DFT results

[HSE06 on r2SCAN geometries] low-density amorphous InGaZnO4 (5.53 g/cm³), H atom (neighbours Ga at 1.61 Å (which has 4 O), Zn at 1.71 Å (4 O); nearest O at 2.35 and 2.68 Å) at interstitial H (charge -1; as H on metal; nearest metals Ga at 1.6 Å, Zn at 1.7 Å, Ga at 3.1 Å, Ga at 3.1 Å and Ga at 3.1 Å) (remark: such values missed their lab check, which had only other elements; a learned potential made the glass; usually not the lowest form at this charge): ²H quadrupolar coupling constant (C_Q) = 0.087 MHz, asymmetry parameter of the nuclear quadrupole interaction = 0.27